Computed values

## zinc-blende GeSi (110) surface (No. 216), 11.8 Å film with H-terminated surfaces
HSE06@PBE results
theoretical band gap: 1.58 eV
measured: Si0.5Ge0.5 (alloy, amorphous): optical gap 1.45 eV (film, hydrogenated a-Si,Ge:H, about 50 at.% Ge, glow discharge, Tauc plot)

## Cd5Se4Te (No. 119)
bond-order (force field) results
bulk modulus: 50 GPa